Computed values

CaAgAuSiS4 (C2)
functional: HSE06
onset of strong absorption (10 per μm): 3.554 eV
reflectance at 589 nm: 19.08 %
refractive index at 589 nm: 2.551
extinction coefficient at 589 nm: 0.001
refractive index at 193 nm: 2.402
extinction coefficient at 193 nm: 1.477

WIn3O3F3 (R3)
functional: r2SCANh
onset of strong absorption (10 per μm): 2.882 eV
reflectance at 589 nm: 20.15 %
refractive index at 589 nm: 2.629
extinction coefficient at 589 nm: 0.000
refractive index at 193 nm: 1.442
extinction coefficient at 193 nm: 0.977

Al5GaAsP5 (R3)
functional: r2SCAN
onset of strong absorption (10 per μm): 3.484 eV
reflectance at 589 nm: 26.38 %
refractive index at 589 nm: 3.112
extinction coefficient at 589 nm: 0.000
refractive index at 193 nm: 1.673
extinction coefficient at 193 nm: 2.980

Li4SiGeS6 (Cm)
functional: DD-RSH-CAM
onset of strong absorption (10 per μm): 5.080 eV
reflectance at 589 nm: 13.45 %
refractive index at 589 nm: 2.158
extinction coefficient at 589 nm: 0.000
refractive index at 193 nm: 3.199
extinction coefficient at 193 nm: 0.780